DFT results

According to HSE, the (11-20) surface of hexagonal InBi (indium monobismuthide) (P-6m2) (film thickness 15.4 Å) (remark: doubtful: it includes the strain energy of another functional's geometry) has a surface energy γ of 0.21 J/m2.